Calculated properties

With r2SCAN, we obtain for the basal Shockley partial with an angle of 30° between its Burgers vector and line direction in silicon carbide in #186 (4H polytype, Burgers vector 1/3⟨1-100⟩, line along ⟨11-20⟩, glide plane (0001), core structure: glide set, with its core atoms paired along the line, dipole array with cores 17 Å apart) (remark: not checked against measurements) a θ_min at the Si core of 91 °, an upper limit of the bond-angle range at the Si core of 124 °, a minimum Voronoi atomic volume deviation from the bulk value in the Si dislocation core of -4.7 % and an upper limit of the per-atom Voronoi volume change with respect to the perfect crystal, Si core of 11.6 %.
Calculations on a freestanding Hf0.5Zr0.5O2 membrane with (100) faces and 6 cation layers, derived from the monoclinic P21/c polymorph (Hf/Zr/Hf/Zr plane sequence, bare faces) with one-shot HSE06 on r2SCAN+rVV10 orbitals and geometries (remark: not checked against measurements; the k-mesh can miss a band edge) yield a VBM depth below the mean vacuum level of the two faces of 8.27 eV, an average electron affinity (EA) of the top and bottom surfaces of 3.10 eV and a computed Eg (counting any surface states) of 5.17 eV.
Calculations on N at the Σ5 (210)[001] symmetric tilt grain boundary of Cu (fcc) (solute coverage 1.17 atoms/nm²) with r2SCAN (remark: this method missed its lab check) yield a segregation energy at the most stable site, relative to the most stable site in bulk Cu (negative = bound) of -0.78 eV.
With HSE06-D3//r2SCAN+rVV10, we obtain for adsorption system of SiCl2 on hydroxylated Al2O3(0001) (α phase), 15.3 bridging OH nm^-2 (molecular adsorption, coverage 0.73 nm⁻²) (remark: not checked against measurements) an adsorption energy (negative if bound) of -1.84 eV.
Calculations on gaseous GaCl2(OMe) (name: dichloro(methoxo)gallium) with ωB97M-V//ωB97X-D3(BJ) (remark: not checked against measurements) yield a vertical ionization potential of 10.80 eV, an adiabatic ionisation potential (AIP) of 10.00 eV, an EA_vert of 0.07 eV, an AEA of 1.53 eV and a VDE (anion) of 3.09 eV.
With transition-state theory on optB88-vdW//r2SCAN+rVV10 (no better than guessing on published processes), we obtain for the initial uptake of Mo(CO)6 after the inhibitor 2,2,6,6-tetramethyl-3,5-heptanedione (enol) (100 Pa; a layer with a one-molecule gap in each cell wherever it stays) on clean Mo(110) compared with amorphous SiO2 with an OH density of 4.1 nm⁻² (10 Pa precursor partial pressure) (remark: r2SCAN+rVV10 missed its lab check on sticking probabilities; first steps on ideal surfaces, not a film's selectivity; one patch of a glass that a learned potential made; the slab has a lower form; this approach missed its lab check on selectivity; uptake on Mo(110) may be too high; uptake on SiO2 is rough) a base-10 logarithm of the uptake rate on Mo(110) relative to SiO2 at 150 °C of 7.1, a base-10 logarithm of the uptake rate on Mo(110) relative to SiO2 at 250 °C of 9.0 and a base-10 logarithm of the uptake rate on Mo(110) relative to SiO2 at 350 °C of 8.3.
Calculations on the reactant adduct in the vapor-phase ligand-exchange step TaBr5 + AlCl3 → TaBr4Cl + AlBrCl2 (2S+1 = 1) with ωB97X-D3(BJ) yield a Ta–Br separation for the bond that undergoes scission in the reaction of 2.62 angstrom, a bond order (Mayer) of the Ta–Br bond broken on going from reactants to products of 0.70, an Al–Cl separation for the bond that undergoes scission in the reaction of 2.11 angstrom, a bond order (Mayer) of the Al–Cl bond broken on going from reactants to products of 1.10, a r_Ta–Cl (bond formed during the reaction) of 4.01 angstrom and a Mayer bond order of the Ta–Cl bond formed in the reaction of 0.05.
Calculations on a Zn atom (bonded to 4 O; 2.43 Å from the defect) at interstitial H (charge -1; as H on metal; nearest metals In at 1.7 Å, Zn at 2.4 Å, Zn at 2.4 Å, Zn at 2.5 Å and In at 2.8 Å) in non-crystalline In–Ga–Zn oxide with [In]:[Ga]:[Zn] = 3:1:2 with HSE06 on r2SCAN geometries (remark: such values missed their lab check; a learned potential made the glass; usually not the lowest form at this charge) yield a ⁶⁷Zn NMR quadrupolar coupling parameter C_Q of 26.6 MHz.
Calculations on an O atom (bonded to 1 Ga and 2 Zn; 3.97 Å from the defect) at an O vacancy holding one H (charge +1; as H on metal; the missing O was bonded to 1 In and 3 Zn; nearest metals Zn at 1.7 Å, Zn at 1.9 Å, In at 2.2 Å, Zn at 2.5 Å and Ga at 3.6 Å) in non-crystalline In–Ga–Zn oxide with [In]:[Ga]:[Zn] = 1:1:4 with r2SCAN (remark: not checked against measurements; a learned potential made the glass; without the cell's charged background, about 0.2 eV higher per unit of positive charge; with the core hole its sign may differ) yield an initial-state chemical shift of the O 1s binding energy from its mean in the defect-free film of -0.41 eV and an initial-state contribution to the O 1s binding energy shift, referenced to the same atom with no defect present of 0.07 eV.
With transition-state theory on r2SCAN+rVV10 (no better than guessing on published processes), we obtain for the initial uptake of HfCl4 after the inhibitor HCOOH (100 Pa; a full layer wherever it stays) on W(110) (bare) against a-Si3N4 terminated by NH2 at 4.3 per nm² and NH at 4.3 per nm² (10 Pa precursor partial pressure) (remark: this method missed its lab check on sticking probabilities; first steps on ideal surfaces, not a film's selectivity; one patch of a glass that a learned potential made; the slab has a lower form; this approach missed its lab check on selectivity; uptake on Si3N4 may be too high; uptake on W(110) may be too high) a base-10 logarithm of the uptake rate on W(110) relative to Si3N4 at 150 °C of 0.0.
With HSE06 on r2SCAN geometries, we obtain for an O atom (bonded to 1 Ga and 2 Zn; 1.61 Å from the defect) at interstitial H (charge -1; as a hydroxyl; nearest metals Ga at 2.4 Å, Zn at 2.5 Å, Zn at 2.5 Å, Zn at 2.7 Å and Ga at 2.7 Å) in non-crystalline In–Ga–Zn oxide with [In]:[Ga]:[Zn] = 1:3:2 (remark: such values missed their lab check; a learned potential made the glass; metals trap two of the electrons, and in HSE06 such forms are almost never as stable as charge +1; includes a lasting rearrangement of the glass) a ¹⁷O QCC (C_Q) of 3.26 MHz.
With LDA, we obtain for the perovskite polymorph of GdScO3 (film orientation: (001), biaxial strain: -3%, space group: P21/m, axes: pseudocubic with a ≤ b, single domain, fixed strain, 0 K) (remark: not checked against measurements) a lowest principal value of the static dielectric constant κ of 18.5, a principal static dielectric constant ε2 (ε1 ≤ ε2 ≤ ε3) of 28.2 and a highest principal value of the static permittivity tensor of 30.8.
With HSE06+rVV10 on r2SCAN+rVV10 geometries, we obtain for single Sb atom on S-deficient freestanding monolayer 1T-TiS2, one S atom removed from the top surface (remark: not checked against measurements) an energy barrier for penetration through the sheet from above, measured from the landing site of 2.98 eV and a through-layer migration barrier for an atom landing on the lower face, relative to its landing site of 2.26 eV.
With RPBE on rev-vdW-DF2 geometries, we obtain for V adatom on a free-standing 1H-NbS2 monolayer containing a single top-layer S vacancy (remark: the same calculation in r2SCAN+rVV10 missed its lab check) a binding energy at the global-minimum site with respect to the free atom, positive if bound of 4.55 eV, a transition-state energy for penetration relative to the free atom of -2.87 eV, a most favourable site energy, adatom on the perfect sheet taken as zero of 0.52 eV and a transition-state energy for passing through the sheet, relative to an adatom on the pristine sheet of 2.20 eV.
With r2SCAN+rVV10, we obtain for a surface O atom (bonded to Ga, and to Mo of the adsorbate; 0.5 Å below the adsorbate-free surface's top heavy atom; one of 2 alike) beside the adsorbed product of the step O-H* + O-MoO2Cl* → (O)2MoO2* + HCl (earlier: MoO2Cl2 binds at O-H and loses Cl as HCl) on amorphous InGaZnO4 with 6.9 OH per nm² (coverage 0.86 per nm²) (remark: one small patch, and a learned potential made the glass; the surface is metastable, as it has a lower form; the product may have lower forms) a bonded O–Ga distance of 1.86 angstrom and a surface–adsorbate O–Mo bond length of 1.85 angstrom.
Calculations on an isolated neutral Ag–Ba atom pair (for the lowest-energy unrestricted determinant found) with scalar-relativistic r2SCAN yield a ⟨S²⟩ at 2.4 Å of 0.75 and a ⟨S²⟩ at 2.6 Å of 0.75.
With PBEsol, we obtain for O-deficient, Mg-doped monoclinic HfO2 (P21/c), 6.25% of cation sites holding Mg and 3.12% of O sites empty for charge neutrality (lattice-matched to the polar phase's (001) plane under 0% biaxial strain, own minimum-energy orientation, cation disorder from a single Hf30Mg2O62 SQS) (remark: not checked against measurements) a mean static k value at fixed strain of 17.4, a static εzz at fixed strain, z along the film normal, the long axis along z and the twofold axis normal to z of 15.1, a one third of the trace of the optical dielectric tensor of 4.82, a lowest eigenvalue of the clamped static dielectric tensor of 14.9, a middle eigenvalue of the static dielectric tensor at fixed strain of 18.5 and a largest principal static relative permittivity ε^S of 18.7.
With r2SCAN+rVV10, we obtain for one Fe atom on a free-standing graphene membrane with a N-substituted one-ring nanopore (6 C atoms missing, 6 rim atoms replaced by N) (adsorption geometry, 66-atom sheet under periodic boundary conditions) a φ on the metal-atom side of 4.02 eV.
Calculations on the reaction N-H* + N-GaMe2* → (N)2GaMe* + CH4 (later ligand exchange; following N-H* + GaMe3 → N-GaMe2* + CH4; the grafted Ga is bonded to one N and one NH2 of the surface) on GaN (10-10) surface, NH2:Ga = 1:1 and H:N = 1:1 in the top layer, NH2 on Ga and H on N (periodic surface cell, 0.99 nm²) with rev-vdW-DF2//r2SCAN+rVV10 (remark: not checked against measurements) yield an energy change of reaction to the separated products at the most favorable site identified of 0.43 eV.
Calculations on cyclo-C(CHCH)CHCHCHCH adsorbed on Ni(111) with rev-vdW-DF2 yield a sum of net atomic Bader charges over the adsorbate of -0.69 e, a ΔΦ (after minus before adsorption) at one adsorbate per 0.85 nm² of -1.16 eV and a highest harmonic vibrational frequency of the adsorbate of 3096 cm-1.
With PBEsol, we obtain for polar orthorhombic (Pca21) HfO2 with Zr on 75% of the cation sites, with the dopants filling adjacent cation planes in turn, normal to the polar phase's a axis (stress-free, Zr24Hf8O64 cell, uniform polarization reversal with the polar and spacer layers swapping roles) (remark: not checked against measurements; another path to the same state is lower) a ferroelectric switching energy barrier of 102.5 meV per formula unit.
With HISS, we obtain for an O vacancy near the interface of monoclinic HfO2(001) on amorphous SiO2 (0.7 Å into the monoclinic HfO2 from interface 1, at a site bonded to 2 Hf) (remark: one site in one model; shallow levels aren't counted) a stable charge q for EF at the VBM of monoclinic HfO2 of 2 e and a stable charge state at EF = E_CBM of monoclinic HfO2 of 0.00 e.
With rev-vdW-DF2, we obtain for C in place of one Ti atom 1.3 Å below the Al-terminated Al3Ti(110) surface (C relaxes off the site) (remark: this method missed its lab check on pure metals; metastable, as a structure with a displaced host atom lies lower) a C-on-Ti formation energy E_form (chemical potentials: gas-phase CH4 − 2 H2 for C, elemental solid for Ti) of 4.08 eV and an E_seg (vs. equivalent site 4.0 Å deep, negative when this site is preferred) of -0.04 eV.
With r2SCAN on r2SCAN+rVV10 geometries, we obtain for one triplet O2 molecule in porous organosilicate glass (SiCOH) with two methyl groups to three Si (modelled as Si27C18O45H54) (remark: not checked against measurements; the glass is a bond-switching model; the search can miss sites where the gas takes an electron or reacts; in some cells the top is approximate, as no saddle converged, or a lower path may be missing) an activation energy for permeation, from the gas phase to the top of the easiest path through the glass (median of 5 cells) of -0.04 eV and a median migration energy Em of 5 model cells (deepest site to the peak of the lowest-barrier path across the glass) of 0.03 eV.
Calculations on the reaction MoCl5 → MoCl4* + Cl* at a full inhibitor layer of acetylacetone (enol) (bound by Hacac + OH* → C5H7O2* + H2O; 2.0 per nm²), less one molecule per cell, on a-TiO2 with a surface OH coverage of 4.1 per nm² (1.46 nm² slab cell, gas phase at 10 Pa) with transition-state theory on optB88-vdW//r2SCAN+rVV10 (remark: not checked against measurements; from a constrained structure, not a true saddle; one patch of a glass that a learned potential made; the product can fall back, so it assumes a further step that takes 1 s; the true top may be higher; with estimated vibrations) yield a log10(net TOF / s⁻¹) at 250 °C, without competing reactions of -0.2, a log10(net TOF / s⁻¹) at 400 °C, without competing reactions of -3.3 and a log10(net TOF / s⁻¹) at 550 °C, without competing reactions of -5.3.
Calculations on CF4 adsorbed on hydroxylated monoclinic HfO2(-111), with 2.3 terminal OH and 2.3 bridging OH per nm² (coverage 0.76 per nm², intact) with r2SCAN+rVV10 (remark: not checked against measurements) yield an adsorption energy (negative if bound) of -0.42 eV.
Calculations on B on Si's site next to interstitial Li in alpha-quartz SiO2 in P3221 (charge 0) with r2SCAN yield an average net Bader charge of 2 oxygen atoms at a distance of 1.2 Å from the defect centre of -1.61 e, an average net Bader charge of 2 oxygen atoms at a distance of 2.3 Å from the defect centre of -1.61 e, an average net Bader charge of 2 silicon atoms at a distance of 2.8 Å from the defect centre of 3.23 e, an average net Bader charge of 2 oxygen atoms at a distance of 3.1 Å from the defect centre of -1.63 e, a Bader charge on a single O atom at 3.2 Å from the defect centre of -1.62 e and an average net Bader charge of 4 silicon atoms at a distance of 3.6 Å from the defect centre of 3.23 e.
With harmonic transition-state theory on rev-vdW-DF2, we obtain for the decomposition of adsorbed BH2OC(CF3)(CHC(CF3)(O)) to adsorbed hfac and BH2 on Ir(211) (hfac: hexafluoroacetylacetonate) (remark: this method missed its lab check on barriers; a lower path, on which other bonds change too, may exist; the barrier may be far too high, as the path may not begin at the reactant's lowest pose; further bonds break past the saddle) a log10(k_rev/s⁻¹) at 300 °C, per site at unit coverages of 3.9 and a log10 of the reaction probability per incident gas molecule at 300 °C of 0.0.
With ωB97M-V//PBE0-D3(BJ), we obtain for the gas-phase reaction Al(CH3CH(CH2)CH3)2(CH2CHCH2) → Al(CH3CH(CH2)CH3)2 + CH2CHCH2 (remark: not checked against measurements) a molar enthalpy of reaction at 298 K of 299.5 kJ mol⁻¹.
Calculations on HF2⁻-induced Si–O bond scission in Si(CH3)3–OH (low-k OSG cluster model) in aqueous solution (3 more waters included explicitly, 1 mol dm⁻³ etchant, proceeds directly with no adduct) with LC-ωPBE-D3(BJ)/SMD//B3LYP-D4 (remark: this method missed its lab check) yield a reactant-complex free energy at 25 °C, referenced to the free reactants of 23.5 kJ mol⁻¹, a G(TS) − G(separated reactants) at 25 °C for forming Si-F, breaking Si-O and transferring H of 82.4 kJ mol⁻¹ and a product-complex free energy at 25 °C, referenced to the free reactants of 25.3 kJ mol⁻¹.
Calculations on the RuAl(100) slab with one Rh atom substituted at the Ru site 1.3 Å below its Al-terminated surface with rev-vdW-DF2 yield a height of the rhodium atom over the uppermost atoms of the pristine surface of -1.27 angstrom, a displacement Δr of Rh from its nominal lattice site of 0.01 angstrom, a closest rhodium–aluminum contact distance of 2.49 angstrom, a closest rhodium–ruthenium contact distance of 2.97 angstrom, an AIM atomic charge q_Rh of -2.17 e and a maximum relaxation distance of any host atom of 0.03 angstrom.
Calculations on an ordered monolayer of the phosphonic acid C12H27O3P (R-PO(OH)2 → RPO3H* + ½ H2, R = dodecyl) on bare (111)-oriented silver surface (Γ = 3.47 molecules nm⁻², 1/cell) with rev-vdW-DF2 (remark: not checked against measurements) yield a ΔE_rxn per molecule (vs uncoated surface + gas, negative if favourable) of -1.99 eV, a grafting energy per unit area from the vapour onto the ungrafted surface (negative = favourable) of -6.9 eV/nm² and a work function Φ of the uncoated substrate of 4.81 eV.